First-principles data

BEEF-vdW gives the (010) face of Al5BaPd2 [Immm] (11.0 Å thick film) a WF of 3.7 eV.

PBEsol+D3(BJ) predicts that S2Se3Sn4 [Cm] (remark: doubtful: it includes the strain energy of another functional's geometry) has an E_f of -0.5 eV/atom.

r2SCAN meta-GGA gives an Y atom occupying a Ca lattice site (Y_Ca) in BaCaMn2O5 [P4/mmm] (1/4 substitution) (remark: not the ground state) a near-Fermi-level density of states (DOS, window half-width ≈ 0.4 eV) of 0.167 states/eV per atom, a degree of spin polarisation around EF of 99.12 %, a total magnetic moment per cell of 33 μB and a largest single-site spin moment (m_max) of 3.529 μB.

r2SCAN meta-GGA predicts that Au5Rh3Ti [Imm2] (remark: doubtful) has a ΔE_mix vs. I4/mmm TiRh8 and I4/mmm TiAu8 of -0.772 meV per atom.

DFT (PBEsol) predicts that the neutral Se vacancy (V_Se) (next to 3 Cd and 1 Pb) in Cd3PbSe3Te [Pmm2] (simulation box of 32 atoms) has a computed max. energy gap near EF of 0.971 eV and a computed highest occupied to lowest unoccupied eigenvalue gap of 0.971 eV.

r2SCAN meta-GGA gives a (10-11) film of Co2PtNi2 (about 9 Å thick (on the ordered crystal's own axes), with Pd for the outermost Co) a computed bandgap of 0.0 eV.

r2SCAN+D3(BJ) gives a Te atom occupying a Br lattice site (Te_Br) (site 1 of 2) in BrCl3Sb [P1] (1/6 substitution) an a of 6.672 Å, a unit cell dimension b of 6.983 Å, a unit cell dimension c of 7.689 Å, an avg. dopant–NN distance of 2.450 Å and a lattice volume change on a per-atom basis of 1.120 %.

SevenNet-l3i5 (machine-learned potential) gives Al2Cu4GaInO8 [C2/m] a compression modulus of 156 GPa.

r2SCAN meta-GGA predicts that a Ge atom occupying a Ni lattice site (Ge_Ni) in Cu3Au-type Ni3Sn (1/24 substitution) has an a of 3.706 Å, an avg. dopant–NN distance (12 neighbors) of 2.627 Å and a lattice volume change on a per-atom basis of 1.428 %.

HSE06 hybrid DFT predicts that Pb substituting for Si (4-fold site) in BaSi4O9 [P-6c2] (1 in 8) has a computed max. energy gap near EF of 4.068 eV and a computed highest occupied to lowest unoccupied eigenvalue gap of 4.068 eV.

DD-RSH-CAM predicts that a neutral Te vacancy (site 3 of 4) in Zn3Al2Te6 [R3] (33-atom cell) has a computed max. energy gap near EF of 1.951 eV and a computed highest occupied to lowest unoccupied eigenvalue gap of 1.951 eV.

DFT (PBEsol) gives Co2Ge2Ni [P-6m2] (remark: not the ground state) a compression modulus of 181 GPa.

DD-RSH-CAM predicts that a neutral Zn interstitial in Zn6S5Se [C222] (24-atom cell) has a computed max. energy gap near EF of 2.380 eV and a computed highest occupied to lowest unoccupied eigenvalue gap of 2.380 eV.

DFT-LDA gives the (110) face of CaRh2Y [P4/mmm] (7.1 Å thick film) a computed bandgap of 0.0 eV.

HSE06 hybrid DFT gives O2Zr [C2/m] a ρ_calc of 4.624 g cm⁻³, an average nearest-neighbor distance of 2.002 Å, an a of 13.24 Å, a unit cell dimension b of 3.978 Å, a unit cell dimension c of 7.034 Å and a conventional unit-cell parameter β of 107.1 deg. Measurements on O2Zr (phase not stated) find a density of 5.76 g/cm³.

r2SCAN meta-GGA predicts that CHf2Si [P63/mmc] has a near-Fermi-level density of states (DOS, window half-width ≈ 0.4 eV) of 0.330 states/eV per atom.

r2SCAN meta-GGA gives a neutral C interstitial in Ir4Co [C2/m] (30-atom cell) a maximum displacement of a host atom from its unrelaxed position of 0.108 Å.

DFT-LDA predicts that Mo2Ta2W [Fmm2] has a near-Fermi-level density of states (DOS, window half-width ≈ 0.2 eV) of 0.559 states/eV per atom.

r2SCAN meta-GGA gives the (10-11) face of D019 Fe3Ge (6.0 Å thick film) a magnetic moment per atom of 2.1 μB/atom.

PET-OMat-S (machine-learned potential) predicts that Sc4ZrAg5 [P4/mmm] has a Voigt–Reuss–Hill shear modulus of 24.00 GPa, a Young's modulus (Voigt–Reuss–Hill average) of 65.62 GPa, a stiffness matrix element C11 of 95.40 GPa, a stiffness matrix element C12 of 74.35 GPa, a stiffness matrix element C13 of 76.10 GPa and a stiffness matrix element C33 of 95.66 GPa.

r2SCAN meta-GGA predicts that the (100) face of PS2Sc4Si [I-4m2] (13.1 Å thick film) has a surface energy γ of 0.8 J m-2.

HSE06 hybrid DFT gives the (10-10) surface of ReO3 [P6/mmm] (15.4 Å film) a WF of 7.0 eV. When ReO3 (Pm-3m) is measured, the work function is 6.75 eV (film, polycrystalline).

r2SCAN meta-GGA predicts that the (010) face of ordered InP0.25As0.75 [Cm] (10.7 Å thick film) has an average nearest-neighbor distance of 2.586 Å, a slab thickness d between the centres of the outermost atoms of 9.149 Å and a shortest nearest-neighbor distance of 2.516 Å.

r2SCAN+rVV10 gives the neutral O interstitial (O_i) in La6PtSe5 [C2/m] (simulation box of 36 atoms) a near-Fermi-level density of states (DOS, window half-width ≈ 0.4 eV) of 0.554 states/eV per atom.